Q: What does HSE06 give for Mg on Sc's site next to interstitial H in cubic Sc2O3 (Ia-3) (remark: shallow levels aren't counted)?
A: The highest stable charge state is 1 e and the lowest stable net charge is -2 e.